Calculated properties

At the harmonic transition-state theory on optB88-vdW//rev-vdW-DF2 level, the reaction H2* + Cl* → HCl* + H* on Ru/Si-terminated CsCl-type RuSi(110) (remark: the same calculation in rev-vdW-DF2 missed its lab check on barriers) shows a base-10 logarithm of the per-site forward rate constant in s⁻¹ at 200 °C and unit coverages of 5.4, a base-10 logarithm of the per-site forward rate constant in s⁻¹ at 300 °C and unit coverages of 6.6, a base-10 logarithm of the per-site forward rate constant in s⁻¹ at 400 °C and unit coverages of 7.5 and a log10(k_rev/s⁻¹) at 300 °C, per site at unit coverages of 10.9.
According to harmonic transition-state theory on r2SCAN+rVV10//rev-vdW-DF2, the reaction Al(CH3CH(CH2)CH3)3I* + Cu* → Al(CH3CH(CH2)CH3)2I* + Cu(CH3CH(CH2)CH3)* on Al-terminated θ-CuAl2(001) (remark: the same calculation in rev-vdW-DF2 missed its lab check on barriers; the surface itself rearranges; the saddle is only one stage's, and another may be higher; DFT didn't follow the whole path; the saddle is mainly another motion than the bond's breaking) has a base-10 logarithm of the per-site forward rate constant in s⁻¹ at 200 °C and unit coverages of 6.7, a base-10 logarithm of the per-site forward rate constant in s⁻¹ at 300 °C and unit coverages of 7.8 and a base-10 logarithm of the per-site forward rate constant in s⁻¹ at 400 °C and unit coverages of 8.5.